DFT results

With HSEsol, we obtain for the O-Hf pair (O_i–Hf_La) in hexagonal La2O3 (minimum-energy configuration at every charge state) (remark: the supercell may bias an open shell's anisotropy; not checked against measurements) a slope of the formation energy with tensile biaxial strain in the (001) plane (charge +2, Fermi level at the valence band top) of 16 meV/%, a slope of the formation energy with tensile strain under uniaxial stress along [100] (charge +2, Fermi level at the valence band top, minimum over orientations) of -23 meV/% and a slope of the formation energy with tensile strain under uniaxial stress along [100] (charge +2, Fermi level at the valence band top, maximum over orientations) of 55 meV/%. Calculations on ZrSSe stacked AbC BaC on a PtSe2 layer, its Se side down and S side up (Se-Zr-S) (stacking written from the bottom layer up, anion sites capitalized, lattice mismatch fully accommodated by strain) with LDA (remark: not checked against measurements) yield a valence band maximum relative to the vacuum above of -5.647 eV and a conduction band minimum relative to the vacuum above of -5.407 eV.